Calculated properties

## K2ReCl5F (I4mm, No. 107)
r²SCAN+rVV10 results
electrons per atom (filled shells, K 3p): 6.0
band centre from the valence band top (filled shells, K 3p): -13.00 eV
electrons per atom (filled shells, Re 5d): 4.8
band centre from the valence band top (filled shells, Re 5d): -3.30 eV
electrons per atom (filled shells, Cl 3p): 5.5
band centre from the valence band top (filled shells, Cl 3p): -3.15 eV

## Ti4TaCo5 (P4/mmm, No. 123)
r2SCAN results
states at Fermi level with spin-orbit coupling: 0.60 per eV per atom
cohesive energy with spin-orbit coupling: 5.29 eV/atom

## La2SnO5 (Pbam, No. 55)
HSE06 results
theoretical band gap: 3.77 eV

## Sr3BO5 (I4/mcm)
r2SCAN results
mean Bader charge (Sr): 1.59 e
mean Bader charge (B): 2.41 e
mean Bader charge (O): -1.44 e